Computed values

Q: What does r2SCAN meta-GGA give for AgTa (P4/mmm)?
A: The density is 13.84 g/cm³, the mean distance to the nearest neighbour is 2.826 Å, the lattice constant a is 2.826 Å, the lattice constant c is 4.339 Å and the mean distance from the Ag site to its 14 nearest neighbours is 3.064 Å.

Q: What does GGA-PBEsol give for BiSrK (P4/nmm)?
A: The elastic Debye temperature is 112.8 K.